Calculated properties

B2 TiRu [Pm-3m], (110) surface, 8.6 Å film / DFT-LDA / electron work function 4.48 eV
LiNbO3-type LiTaO3, Sb substitutional on Ta (Sb_Ta), site fraction 1/14 / r²SCAN+D3(BJ)-ATM / ΔE_sub 5.46 eV
CaCu9Cd2, (100)-oriented film, with a thickness of about 8 Å / DFT-LDA / electron work function 4.48 eV
Tl2Cu2GeTe4 [Fmm2], neutral antisite Ge on the Tl sublattice (Ge_Tl), cell size N_atoms = 36 / HSE06 hybrid DFT (remark: doubtful) / calculated width of the largest electronic gap close to E_F 0.573 eV / calculated HOMO-LUMO energy gap ΔE_HL 0.000 eV
ErAu2In [Fm-3m], (110) surface, 4.9 Å film / EV93 / DOS within ~0.2 eV of E_F 1.280 states/eV per atom / DOS spin polarization near E_F -69.35 % / highest spin moment of any atom 2.393 μ_B
Nb4SnC2S [P-6m2] / HSE06 hybrid DFT / DOS within ~0.4 eV of E_F 0.363 states/eV per atom
cryolite-type Na3NiF6, Cl substitutional on F (Cl_F) (site 2 of 3), site fraction 1/24 / PBE0 / calculated width of the largest electronic gap close to E_F 3.710 eV / calculated HOMO-LUMO energy gap ΔE_HL 3.710 eV / cell spin magnetic moment 4 μ_B / highest spin moment of any atom 0.883 μ_B
Au5Cu7 [C2/m] / DFT-LDA / DOS within ~0.4 eV of E_F 0.278 states/eV per atom
Sn3Pb5S2Se4Te2 [I4/mmm] / TASK / calculated energy gap 0.17 eV
BaCaGa2Si2 [P6_3/mmc], neutral antisite Ga on the Si sublattice (Ga_Si), 36-atom cell, chemical potentials of the pure elements / r²SCAN-L (remark: doubtful: it includes the strain energy of another functional's geometry) / E_form -0.23 eV
Mg3Si2 [P4/mbm], neutral Mg self-interstitial (Mg_i), cell size N_atoms = 40 / r2SCAN meta-GGA / DOS within ~0.4 eV of E_F 0.284 states/eV per atom
Sc4O [Pm-3m] / r²SCAN+D3(BJ)-ATM / DOS within ~0.4 eV of E_F 1.383 states/eV per atom